α-quartz silica, B_Si-F_O, charge -1, spin 1/2, about C1 symmetry, nucleus: O with 2 Si at 1.60 to 1.65 Å, 1.65 Å from the atom with the most spin, the higher in isotropic coupling's size of 2 such
functional: HSE06 hybrid DFT
remark: this charge is never the stable one
p contribution to the site's PAW-sphere spin magnetisation: 0.023 electrons